Simulation summary

bilayer of MoSiGeN4 (N-Si-N-Mo-N-Ge-N from the bottom) on MoSiGeN4 (N-Ge-N-Mo-N-Si-N from the bottom) sliding from AbBcBbA BcCaCcB to AbBcBbA CaAbAaC stacking, atomic planes listed from the bottom, A/B/C for anions and a/b/c for cations by r2SCAN+rVV10 (remark: this method missed its lab check) → width of a shear domain wall in the Frenkel–Kontorova model 6.57 nm
Ge(111) surface with each topmost Ge atom bonded to one H atom, etch step (*Ge)SiH2(OH) + H2O(g) → *GeH + SiH2(OH)2(g) (H2O breaking the last Si-Ge back bond), periodic slab with a lateral area of 1.25 nm² by RPBE//r2SCAN+rVV10 (remark: r2SCAN+rVV10 missed its lab check on barriers) → barrier height ΔE‡ above the adsorbed pre-reaction complex 1.22 eV, relative TS energy (separated reactants = 0) 1.06 eV, energy barrier for the back reaction from the adsorbed product complex 1.68 eV
m-Hf₀.₅Zr₀.₅O₂ (110) slab in vacuum (P21/c, 8 cation layers), alternating Hf and Zr planes, 1 NH₃ adsorbed per 38 Å² cell on each surface by r2SCAN+rVV10 (remark: not checked against measurements; sensitive to the arrangement of H) → avg. bond length of NH₃ bound to 1 cation (lower-E_vac face) 2.33 Å, mean QTAIM charge of NH₃ bonded to 1 cation at the surface with the lower vacuum energy level 0.06 e, mean cation–O bond length for 2-coordinate O on the lower-vacuum-level side 2.02 Å, average net charge from Bader partitioning for oxygen bonded to 2 cations at the surface with the lower vacuum energy level -1.28 e, mean cation–O bond length for 3-coordinate O on the lower-vacuum-level side 2.11 Å, average net charge from Bader partitioning for oxygen bonded to 3 cations at the surface with the lower vacuum energy level -1.32 e
formation of Hf(CH₃O)₃(HCHO) and HF from Hf(CH₃O)₄ and a free F atom via gas-phase abstraction by transition-state theory with Eckart tunneling on ωB97M-V//ωB97X-D3(BJ) (remark: not checked against measurements; in ωB97M-V at 300 °C it's limited by collisions, so only an upper bound; overstated, as the saddle lies below the reactants) → log10 P_rxn (per collision, T = 100 °C, high-pressure limit) 0.0, log10 P_rxn (per collision, T = 200 °C, high-pressure limit) 0.0, log10 P_rxn (per collision, T = 300 °C, high-pressure limit) 0.0, log10 P_rxn (per collision, T = 400 °C, high-pressure limit) 0.0
hydrogenated amorphous carbon (a-C:H) with 36% H (modelled as C96H54), reaction C=C + NH3 → C(NH2)-CH of one molecule with one C=C bond, at one 1.35 Å bond picked as typical, with the attacked C bonded to 3 C, and the double bond's other C to 1 H and 2 C at angles of 120° and 124° to the bond by r2SCAN+rVV10 (remark: barely checked against measurements; the glass is a bond-switching model; probably about 0.2 eV too low, to judge by coupled cluster on molecules) → energy of the transition state with respect to the separated reactants (free molecule and glass) 3.36 eV, reaction barrier measured from the molecule's most stable state beside the bond 3.83 eV
β-gallium oxide (C2/m), Vac(Ga)–N(O) center, Ga site with 4 O neighbours at a mean 1.84 Å and O site with 3 Ga neighbours at a mean 1.87 Å, magnetic moment 2 μ_B at q = 0 and 1 μ_B at q = -1 by DFT-HSE06 (remark: one charge is never the lowest (negative U); the host also self-traps holes; such energies were too low in their lab check) → vertical emission energy for recombination of a valence band hole with the defect in charge state -1 1.34 eV
ordered Ga₀.₈₇₅Al₀.₁₂₅As (F4̄3m), point defect Clᵢ, ordered alloy by DD-RSH-CAM (remark: a lower state may be missing; this method missed its lab check) → most positive thermodynamically stable charge state 1 e, lowest stable net charge -1 e
a shorted capacitor of wurtzite Al0.67Sc0.33N (0001) between Ti-ended TiN(111) electrodes, 8 cation planes thick, ordered alloy with zigzag chains of the rarer cation, rock-salt TiN strained to fit the film, abrupt single-domain model, with 1/3 N removed and 1/3 O added for each outermost cation at its top interface, polarized away from the top interface by PBEsol on r2SCAN+rVV10 geometries (remark: the same calculation in HSE06 missed its lab check; the electrode is strained by up to 5.6%; a band edge may be pinned at the Fermi level) → electron barrier Φ_e at the interface with negative bound polarization charge 0.26 eV, Schottky barrier for electrons Φ_Bn (P toward the contact) 1.54 eV, hole Schottky barrier height with polarization pointing away from the interface 2.69 eV, E_F − E_V at the interface that the polarisation points towards 1.40 eV